transition-state theory on HSE06-D3(BJ)//r²SCAN+rVV10 predicts that the reaction Si-H* + Si2Cl6 → Si-Cl* + SiH(SiCl3)Cl2 (ligand's swap with surface hydrogen; SiCl3 = trichlorosilyl) on H:Si(100)-2×1 with both atoms of every dimer singly terminated (1.18 nm² supercell) (remark: not checked against measurements) has a log10 of the rate constant (s⁻¹) for reaction from the adsorbed state at 300 °C of -0.5 and a log10 of the rate constant (s⁻¹) for reaction from the adsorbed state at 400 °C of 1.4.